Q: What does r2SCAN linear response give for Sr3Os2Tc2O12 in R32 (transition: Néel)?
A: The Weiss temperature from linear-response exchange parameters is -832 K, the width of the magnon spectrum calculated by linear response is 330 meV and the magnon velocity from linear response is 89.6 km/s.

Q: What does PBE+U linear response give for Rb2Cr3S4 in Cm (transition: Néel)?
A: The Weiss temperature from linear-response exchange parameters is -489 K, the width of the magnon spectrum calculated by linear response is 70 meV and the magnon velocity from linear response is 19.5 km/s.

Q: What does PBE+U linear response give for vanadium monoxide (VO) in C2/m (transition: Néel)?
A: The Weiss temperature from linear-response exchange parameters is -1547 K, the width of the magnon spectrum calculated by linear response is 291 meV and the magnon velocity from linear response is 85.0 km/s.

Task: estimate the r2SCAN linear response result for Ni3Fe3O8 in R-3m (transition: Curie).
Answer: Weiss temperature from linear-response exchange parameters -1005 K and width of the magnon spectrum calculated by linear response 202 meV